formula & theory & remark & activation barrier from reactants adsorbed at infinite separation [eV] \\
\hline
reaction NH$_2$(a) + O(a) → NH(a) + OH(a) on Sc/Si-terminated (010) ScSi (axis setting c < a < b) & optB88-vdW//rev-vdW-DF2 & the same calculation in rev-vdW-DF2 missed its lab check & 1.17 \\